Simulation summary

Calculations on the etch step (*Ge)(*GeH)(*Si)SiH + HCl(g) → (*Ge)(*GeH)(*Si)SiCl + H2(g) (HCl replacing H) on Si₀.₅Ge₀.₅(100) 2×1 with a single H bonded to each dimer atom (initial bond lengths at one Si site: Si–H 1.49 Å, Si–Si 2.36 Å, Si–Ge 2.40 and 2.45 Å, cell area 1.22 nm²) with ωB97M-V//r2SCAN+rVV10 with a CCSD(T) cluster correction (remark: not checked against measurements; one random arrangement of the alloy) yield an adsorption energy before reaction (negative if bound) of -0.18 eV, a ΔEr from isolated reactants to desorbed products of -0.78 eV, an energy of the adsorbed product state with respect to the separated reactants of -0.83 eV and an E_des of the gaseous product of 0.05 eV.

With r²SCAN, we obtain for an In atom (bonded to 5 O; 2.87 Å from the defect) at an O vacancy holding one H (charge +1; as H on metal; the missing O was bonded to 3 In and 1 Ga; nearest metals Ga at 2.0 Å, In at 2.3 Å, In at 2.4 Å, In at 2.5 Å and In at 2.9 Å) in amorphous multicomponent oxide with In, Ga and Zn cations in a mole ratio of 3:1:1 (remark: such values missed their lab check, which had only other elements; a learned potential made the glass) a QCC C_Q for In-115 of 188 MHz and an EFG asymmetry parameter η of 0.51.

With r2SCAN+rVV10, we obtain for a freestanding (100)-oriented HfO₂ thin film 2 cation layers thick, cut from the ferroelectric orthorhombic Pca2_1 phase (polar axis [001], F-substituted surfaces, 2 O per 25 Å² on each face exchanged for 2 F apiece) (remark: not checked against measurements) a γ_surf (mean of both faces, relative to the crystal and free HF and H2O at 0 K) of -1.09 J m-2, a relative energy (references: monoclinic P21/c bulk, free HF and free H₂O, 0 K) of -818.5 meV per cation, an energy of the uncleaved crystal above the bulk monoclinic phase (space group P21/c) of 44.8 meV per cation and a magnitude of the vacuum potential step across the slab of 0.01 eV.

Calculations on a surface Co atom (bonded to 9 Co, and to O and C of the adsorbate; 0.1 Å above the adsorbate-free surface's top heavy atom; one of 2 alike) beside the adsorbed product of the step Ru(dmbd)(CO)3 → Ru(dmbd)(CO)2* + CO* (dmbd = 2,3-dimethylbutadiene) on bare Co(0001) (coverage 1.19 per nm²) with r2SCAN on r2SCAN+rVV10 geometries (remark: the product may have lower forms) yield an initial-state Bader charge of Co (no core hole) of 0.18 e, a Co Bader charge (core-hole state, incl. hole charge) of 0.06 e, a ground-state local spin moment of Co of 1.77 Bohr magnetons and a local spin moment of Co in the presence of the core hole of 0.49 Bohr magnetons.

Calculations on N on O's site in InGaZnO4 (P2/m) (Ga and Zn ordered in rows, charge +4, C1 symmetry) with RPBE at r2SCAN's lattice (remark: further local modes may be missing) yield a mean separation of the defect's nitrogen atom from 2 neighbouring oxygen atoms of 1.373 Å.

Calculations on Sn on Al's site in alpha-Al2O3 (R-3c) (in its lowest form at each charge) with r²SCAN (remark: not checked against measurements) yield a ΔV_rel (q = -1, EF = EV) of 17.0 Å³, an Ω_rel for q = -1 with EF at the conduction-band minimum of 9.1 Å³, a dE_f/dε_∥ ((001) biaxial strain, tension positive, charge state -1, EF = E_VBM) of -640 meV/% and a dE_f/dε (uniaxial stress ∥ [100], tensile ε > 0, q = -1, EF = E_VBM) of -226 meV/%.

Calculations on the gas-phase reaction AlMe2(nBu) → AlMe2 + nBu with a collision-limit estimate on ωB97M(2)//PBE0-D3(BJ) (remark: not checked against measurements) yield a log10 of the upper-bound first-order rate constant (s⁻¹) in the high-pressure limit at 200 °C of -16.9, a log10 of the upper-bound first-order rate constant (s⁻¹) in the high-pressure limit at 300 °C of -10.5 and a log10 of the upper-bound first-order rate constant (s⁻¹) in the high-pressure limit at 400 °C of -5.9.

Calculations on the cleavage of the Si–Cl bond in the SiH₂(SiH₃)–Cl cluster model of halogen-etched silicon by OH⁻ in aqueous solution (adduct-free direct pathway, 1 M etchant, 3 added explicit waters) with ωB97M-V/C-PCM//B3LYP-D4 (remark: this method missed its lab check; no saddle was found, so a constrained structure stands in for it; in ωB97M-V/SMD it lies below a neighboring minimum, so is no barrier from that side) yield a free energy of activation (ΔG‡) measured from the separate reactants for Si-Cl bond rupture accompanied by Si-O bond formation and hydrogen transfer at 25 °C of 33.2 kJ mol⁻¹.